Within r²SCAN+D3(BJ)-ATM, neutral interstitial O in InScSiGeO7 in P1, No. 1 (33-atom supercell, elemental reference states) is found to have an E_f of 1.5 eV.